{"formula": "hexagonal TaN", "sg": "P-6m2", "case": "migration of the Br interstitial, at rest: Br in a N site, N expelled, highest 3D-diffusion saddle, Br neighbours 5 N, 5 Ta, host N and Ta off lattice sites", "xc": "DFT-r2SCAN", "remark": "rough, from a coarse k-mesh", "V_rel [Å^3]": 28.7}
{"formula": "c-BN", "case": "complex formed by an O-on-N substitution and a N monovacancy (ON–VN), charge +1, spin 1/2, about Cs symmetry, nucleus: B with 3 N at 1.51 to 1.52 Å, 2.49 Å from the atom with the most spin, mean of 2 alike", "xc": "DFT-HSE06", "remark": "this charge is never the stable one; in a test radical the isotropic part was over 25% off the all-electron value", "principal ¹¹B hyperfine coupling constant of smallest magnitude [MHz]": 26.1, "intermediate-magnitude principal value of A(¹¹B) [MHz]": 26.6, "principal ¹¹B hyperfine coupling constant with the largest absolute value [MHz]": 49.1, "core spin-polarisation contribution to the ¹¹B Fermi contact term [MHz]": -8.88}